Mo1 S4 W1 (space group P-6m2, hexagonal), ε_[0001] = +1.5%, uniaxial; GFN1-xTB (tight binding) (remark: doubtful: it relaxed to a cell whose proportions differ from the given one's by over 8%); lowest optical phonon frequency at Γ (imaginary shown as negative) 19.82 cm-1